| compound | system | functional | remark | migration energy at -2% biaxial strain in the (111) plane for the most favorable orientation [eV] |
|---|---|---|---|---|
| Rh | migration of the $\mathrm{Mn_{Rh}}$–$\mathrm{V_{Rh}}$ pair, path: the lowest for long-range travel | DFT-PBEsol | a rival form or path lies close; it may have changed its form; this method missed its lab check | 1.833 |